Simulation summary

* MnZn2Al (P4/mmm): r²SCAN elastic constant (C11) 164 GPa, elastic constant (C12) 74.7 GPa, elastic constant (C13) 71.4 GPa, elastic constant (C33) 173 GPa, elastic constant (C44) 82.5 GPa, elastic constant (C66) 84.8 GPa
* C2H6CdCl2N10 (P21/c, No. 14): r2SCAN+rVV10 elastic constant (C46) 9.5 GPa
* LaCoNiGe2 (I-4m2): r²SCAN elastic constant (C11) 214 GPa, elastic constant (C12) 54.5 GPa, elastic constant (C13) 74.1 GPa, elastic constant (C33) 160 GPa, elastic constant (C44) 77.9 GPa, elastic constant (C66) 64.9 GPa
* La8Co4Au (C2/m, No. 12): r²SCAN elastic constant (C44) 6.7 GPa, elastic constant (C55) 20.2 GPa, elastic constant (C66) 0.4 GPa, elastic constant (C15) -0.9 GPa, elastic constant (C25) -0.7 GPa, elastic constant (C35) 11.4 GPa
* Ba2RhTiO6 (Fm-3m, No. 225): r²SCAN elastic constant (C11) 305 GPa, elastic constant (C12) 115 GPa, elastic constant (C44) 108 GPa
* Ba3Sc2S6 (I4/mmm, No. 139): r2SCAN+rVV10 elastic constant (C11) 94.4 GPa, elastic constant (C12) 48.5 GPa, elastic constant (C13) 28.9 GPa, elastic constant (C33) 92.1 GPa, elastic constant (C44) 19.1 GPa, elastic constant (C66) 40.1 GPa
* C10H11N3O (Cc, No. 9): r2SCAN+rVV10 elastic constant (C46) 3.5 GPa
* Na2UTeO7 (Ama2, No. 40): r²SCAN elastic constant (C44) 64.9 GPa, elastic constant (C55) 40.1 GPa, elastic constant (C66) 53.8 GPa
* BaYIn2 (P4/mmm): r²SCAN elastic constant (C11) 47.3 GPa, elastic constant (C12) 39.8 GPa, elastic constant (C13) 28.1 GPa, elastic constant (C33) 69.3 GPa, elastic constant (C44) 29.8 GPa, elastic constant (C66) 39.7 GPa
* CrF3·9H2O (R3): r2SCAN+U+rVV10 elastic constant (C11) 39.4 GPa, elastic constant (C12) 27.0 GPa, elastic constant (C13) 34.6 GPa, elastic constant (C33) 53.7 GPa, elastic constant (C44) 6.5 GPa, elastic constant (C14) -1.6 GPa
* BaPdBiSb (Cmcm, No. 63): r2SCAN+rVV10 elastic constant (C44) 24.3 GPa, elastic constant (C55) 22.1 GPa, elastic constant (C66) 28.8 GPa
* La4NiCu3 (Pm, No. 6): r²SCAN elastic constant (C11) 57.3 GPa, elastic constant (C12) 41.9 GPa, elastic constant (C13) 52.1 GPa, elastic constant (C22) 78.8 GPa, elastic constant (C23) 38.2 GPa, elastic constant (C33) 72.4 GPa